- RuPSe (space group P21/c): a photodiode's simulation (drift-diffusion, with HSE06's gap and carriers and r2SCAN's spectrum) bandwidth-efficiency product 0.00 GHz
- orthorhombic Sn3Na2O7 (space group Pnma, orthorhombic): r²SCAN atomic volume 12.7 A^3/atom
- monoclinic Cd2Si2AsP3 (space group C2, monoclinic): r²SCAN static dielectric constant ε0 12.5
- tetragonal SnMgCu2Se4 (space group I-42m, tetragonal): r2SCANh theoretical energy gap 0.90 eV
- tetragonal YInP2O8 (space group I-4m2, tetragonal): HSE06 lattice contribution to the thermal conductivity at room temperature, maximum over all directions (Boltzmann transport, HSE06) 7.06 W/mK
- triclinic V10Ca3O25 (space group P1, triclinic): r2SCAN+U (remark: the magnetic order is undecided) maximum local moment m_max 0.69 μB, magnetization 0.15 T, lowest energy among non-FM spin configurations, referenced to FM 0.0 meV per magnetic atom
- Y2TeSe2 (space group Immm): rev-vdW-DF2 ΔEf -1.76 eV/atom
- monoclinic CsSbS2 (space group P2_1/c, monoclinic): r2SCAN with independent particles and HSE06's gap νd 8.0, polarization anisotropy of the absorption onset 0.16 eV, IPA optical dielectric constant 5.80, theoretical maximum solar cell efficiency for a film 500 nm thick 6.0 %, linear absorption coefficient at a wavelength of 589 nm 0.00 per μm
- orthorhombic Zn2BaO3 (space group Immm, orthorhombic): a photodiode's simulation (drift-diffusion, with HSE06's gap and AMSET on r2SCAN's bands) photodiode f_3dB 3.95 GHz, bandwidth-efficiency product 3.95 GHz, photocurrent density at saturation 612.3 A/cm², QE (λ = 193 nm) 100 %
- tetragonal Cd2OTe (space group I-42d, tetragonal): HSE06 theoretical smallest valence-to-conduction band separation at the same k-point 0.61 eV
- triclinic W2La2O9 (space group P-1, triclinic): r2SCANh theoretical energy gap 4.34 eV
- orthorhombic ZnZr3O (space group Cmcm, orthorhombic): Meep, on r2SCAN+rVV10 WGP ER (λ = 193 nm) 17.0 dB, TM transmittance of the wire-grid polarizer at 193 nm 27 %
- AgBC4N4 (space group P-43m): r²SCAN mass per unit volume 1.95 g cm⁻³, decomposition energy ΔEd (compound minus competing phases) 585 meV atom⁻¹, atomization energy per atom 5.56 eV/atom [experimental value: density 1.964 g/cm³ (cubic, X-ray density)]
- trigonal CoAs2O6 (space group P-31m, trigonal): Boltzmann equation in r2SCAN+U (remark: without scattering by spins) r2SCAN+U Boltzmann-transport phonon thermal conductivity anisotropy factor (highest/lowest direction) at room temperature 1.92, lowest directional κL at room temperature (r2SCAN+U, phonon BTE) 12.42 W/mK, orientation-averaged phonon thermal conductivity at room temperature from r²SCAN+U Boltzmann transport calculations 20.00 W/mK, average lattice thermal conductivity at room temperature for a grain size of 50 nm (r2SCAN+U) 9.8 W/mK
- ilmenite-type VCuO3 (space group R-3, rhombohedral): r2SCAN+U lattice thermal conductivity along the a axis at room temperature from the Boltzmann transport equation with r2SCAN+U 4.18 W/mK, lattice contribution to the thermal conductivity along b at room temperature (Peierls–Boltzmann equation, r2SCAN with a Hubbard U correction) 4.18 W/mK, phonon thermal conductivity in the c direction at room temperature from the BTE with r2SCAN+U force constants 2.20 W/mK, phonon thermal conductivity κph in the direction where it is highest, from the Boltzmann equation with r2SCAN+U at room temperature 4.18 W/mK, Λ50 (r2SCAN+U phonon BTE, 300 K) 15.4 nm, average lattice thermal conductivity of the isotopically pure crystal at room temperature (BTE, r2SCAN+U) 3.52 W/mK
- tetragonal RuNb2B2 (space group P4/mnc, tetragonal): r²SCAN r2SCAN resistivity of a square wire of width 8 nm at room temperature, including any spin-orbit correction 84.1 μΩ-cm, r2SCAN Drude scattering time τ of electrons at room temperature, including any SOC correction 7.7 fs, r2SCAN Ziman electron-phonon resistivity at 77 K, SOC-corrected where applicable 7.21 μΩ-cm, unscreened plasma frequency (r2SCAN, spin-orbit corrected where applicable) 3.12 eV, phonon-limited TCR at room temperature 0.400 % per K, resistivity along the most resistive direction divided by that along the least resistive (r²SCAN, any spin-orbit correction included) 1.03
- tetragonal Mo2NbO6 (space group P4_2/mnm, tetragonal): r²SCAN mass per unit volume 6.11 g cm⁻³, decomposition energy ΔEd (compound minus competing phases) 54 meV atom⁻¹, atomization energy per atom 6.16 eV/atom
- K3FeO3 (space group C2/m): r²SCAN (remark: without scattering by spins) κL along a at room temperature (BTE, r2SCAN) 1.68 W/mK, lattice thermal conductivity along the b axis at room temperature (BTE, r2SCAN) 1.10 W/mK, lattice contribution to the c-axis thermal conductivity at room temperature from Boltzmann transport theory at the r2SCAN level 1.24 W/mK, average lattice thermal conductivity κL at room temperature without isotope scattering (Boltzmann transport equation, r2SCAN) 1.36 W/mK, r2SCAN-BTE phonon thermal conductivity at room temperature, maximised over all directions 1.73 W/mK
- monoclinic NaP4N7 (space group C2/c, monoclinic): HSE06 lattice thermal conductivity along the a axis at room temperature from the Boltzmann transport equation with HSE06 12.12 W/mK, lattice contribution to the thermal conductivity along b at room temperature (Boltzmann transport, HSE06 hybrid functional) 16.49 W/mK, BTE-predicted c-direction phonon thermal conductivity κph at room temperature in HSE06 28.74 W/mK, phonon mean free path at 50% cumulative lattice thermal conductivity at room temperature (BTE, HSE06) 82.0 nm, isotropic average of κl at room temperature in the absence of isotopic disorder (HSE06 Boltzmann transport calculation) 18.73 W/mK, 4-phonon scattering normalised by total scattering for heat-transporting modes at room temperature (phonon Boltzmann equation, HSE06 hybrid DFT) 10.1 %
- orthorhombic IrLi3(010) slab (space group Pnma, orthorhombic): r²SCAN surface formation energy 0.58 J/m2
- orthorhombic AlSr2Si3 (space group Imm2, orthorhombic): r²SCAN shear modulus 40 GPa, Young's modulus E 96 GPa
- tetragonal BeZn3O4 (space group I-42m, tetragonal): r2SCAN, harmonic lowest optical phonon frequency ω_opt(Γ) in r2SCAN (< 0 if imaginary) 145 cm⁻¹, r2SCAN wavenumber of the highest optical mode at Γ excluding the non-analytical term 673 cm⁻¹, ω_min at cell-doubling q-points (r2SCAN, negative if imaginary) 87 cm⁻¹, largest imaginary phonon frequency (r2SCAN, given as negative, 0 if none) 0 cm⁻¹, highest phonon frequency calculated with r2SCAN 790 cm⁻¹, ⟨ωph⟩ (r2SCAN) 388 cm⁻¹
- ternary skutterudite Ge3Ir2S3(10-11) slab (space group R-3, rhombohedral): r2SCAN+rVV10 IP 4.91 eV
- orthorhombic InBiBa2S5(110) slab (space group Cmc2_1, orthorhombic): r2SCAN+rVV10 surface formation energy 0.74 J/m2
- NaCl-type BaPo: r2SCAN+rVV10 mass per unit volume 6.30 g cm⁻³, decomposition energy ΔEd (compound minus competing phases) -278 meV atom⁻¹, atomization energy per atom 4.20 eV/atom [experimental value: density 6.3 g/cm³ (halite type)]
- α-B2O3 (space group P3_121, trigonal): r²SCAN shear modulus 51 GPa, Young's modulus E 115 GPa [experimental value: B2O3 (amorphous): Young's modulus 17 GPa; B2O3 (amorphous, glass): shear modulus 6.55 GPa (298 K)]
- MnPd2Cu5 (space group Pbam): r²SCAN ΔEf -0.17 eV/atom
- L10 PtNi (space group P4/mmm, tetragonal), double counting: fixed, kelvin: 600, wavelength: 300: r2SCAN+DMFT at 600 K with a fixed double counting, paramagnetic, from the conductivity under 0.5 eV DMFT plasma energy from the partial conductivity sum rule with a cutoff of 0.5 eV 7.10 eV
- trigonal Al4Ti8C3O (space group P-3m1, trigonal): r²SCAN r2SCAN BTE mean free path Λ50 at 50% thermal conductivity accumulation at room temperature 34.7 nm, four-phonon (4ph) share of scattering among the phonons responsible for heat transport at room temperature from the Peierls–Boltzmann equation in r2SCAN 12.2 %
- monoclinic Cd3Au2Ba(001) slab (space group C2/m, monoclinic): r²SCAN surface formation energy 0.65 J/m2
- trigonal GaLaTeO6 (space group P-31c, trigonal), temperature: 300: HSE06 lattice contribution to the thermal conductivity at room temperature, maximum over all directions (Boltzmann transport, HSE06) 7.74 W/mK, isotropic average of κl at room temperature in the absence of isotopic disorder (HSE06 Boltzmann transport calculation) 7.22 W/mK, 4-phonon scattering normalised by total scattering for heat-transporting modes at room temperature (phonon Boltzmann equation, HSE06 hybrid DFT) 4.3 %, phonon mean free path at 50% cumulative lattice thermal conductivity at room temperature (BTE, HSE06) 31.0 nm, lattice thermal conductivity along the a axis at room temperature from the Boltzmann transport equation with HSE06 7.74 W/mK, lattice contribution to the thermal conductivity along b at room temperature (Boltzmann transport, HSE06 hybrid functional) 7.74 W/mK
- orthorhombic MnVB3 (space group Cmcm, orthorhombic): r²SCAN ratio of the two largest principal plasma energies (smaller/larger) 0.82, solar absorption efficiency of a flat surface 42 %, visible light transmission (VLT) at 10 nm film thickness 21 %, −ε′/ε″ (633 nm) 0.00, reflectance at 633 nm 56 %, difference in %R between polarizations (λ = 633 nm) 4 points